Simulation summary

At the r2SCAN+rVV10 on r2SCAN geometries level, cleavage along a (100) plane doped with Mn at Ti sites in NTi (space group Fm-3m) (areal density of Mn 2.79 per nm² (1 every 4 planar primitive cells), neutral cell, cut across a 2.12 Å interlayer gap, mixed Ti/N termination on each face) (remark: not checked against measurements) shows an E_seg per Mn atom (bulk → relaxed cleavage surface, negative values weaken cohesion) of -0.53 eV, a relative change in relaxed cleavage energy compared with the pristine crystal of -6.6 % and a relaxed cleavage energy (sum over both faces) of 3.34 J m-2.